Computed values

stillwellite-type lead borophosphate by r2SCAN meta-GGA => energy separation ΔE to the next valence band 0.15 eV
LiSr4B3N6 [Im-3m, #229] by r2SCAN meta-GGA => energy separation ΔE to the next valence band 0.00 eV
Tl2ZrI2Br4 [C2/m, #12] by r2SCAN+rVV10 => energy separation ΔE to the next valence band 0.10 eV
C10H10O12Zn2 [P2_1/c, #14] by r2SCAN+rVV10 => energy separation ΔE to the next valence band 0.00 eV
spinel CuAl5S8 by r2SCAN meta-GGA => energy separation ΔE to the next valence band 0.00 eV
Rb2LiPS4 [Fddd, #70] by r2SCAN+rVV10 => energy separation ΔE to the next valence band 0.00 eV
ordered Cs0.5Na0.5SrCl3 [R3, #146] by r2SCAN+rVV10 => energy separation ΔE to the next valence band 0.00 eV
CsFe(CN)3 [Fm-3m, #225] by r2SCAN meta-GGA => energy separation ΔE to the next valence band 0.00 eV
C9H18ClN [P2_1, #4] by r2SCAN+rVV10 => energy separation ΔE to the next valence band 0.00 eV
Tl3Mg2F7 [I4/mmm, #139] by r2SCAN meta-GGA => energy separation ΔE to the next valence band 0.22 eV
ordered Hg0.25Cd0.75S [P-43m, #215] by r2SCAN+rVV10 => energy separation ΔE to the next valence band 0.00 eV
BaLaCuS3 [Pnma] by r2SCAN+rVV10 => energy separation ΔE to the next valence band 0.00 eV